Computed values

With rev-vdW-DF2, we obtain for an ordered monolayer of the carboxylic acid C7H5F9O2 (R-COOH → RCOO* + ½ H2, R = 1H,1H,2H,2H-perfluorohexyl) on bare Al(111) (2.42 molecules per nm², 1 per cell) a number of gauche bonds in the tails of 0 per cell, a mean number of bonds to the surface of 2 per molecule and a mean bond length from the molecule's O to the surface's Al of 1.92 Å. With hybrid DFT (HSE06), we obtain for carbon on the oxygen site in bixbyite In2O3 (Ia-3) (overall spin moment 1 μB when the defect charge is +5, 0 μB when it is +4, metastable arrangement when it is +4) (remark: it has rearranged away from the named sites; one charge is never the lowest (negative U); the same atoms are lower as another defect; an unsure charge correction; from an extrapolated curve; such barriers missed their lab check, and real ones can be far lower) a classical capture barrier from the configuration-coordinate curves (electron capture at charge +5) of 0.10 eV and a Marcus capture barrier (electron capture at charge +5) of 0.08 eV.